DFT results

rhombohedral AlB<sub>3</sub>N<sub>4</sub> (space group R3m), under 3 GPa by PBE -> electron effective mass 0.46 m_0
monoclinic CdMgO<sub>8</sub>W<sub>2</sub> (space group P2) by SevenNet-0 (machine-learned potential) -> incompressibility 122 GPa
WMoSe6 (space group P4/mmm) by PBE -> cell volume per atom 30 Å^3/atom
tetragonal O<sub>6</sub>PbSnTi<sub>2</sub> (space group P4/mmm) by MACE-MPA-0 (machine-learned potential) (remark: without LO-TO splitting) -> highest-frequency Γ mode without LO–TO splitting 645 cm⁻¹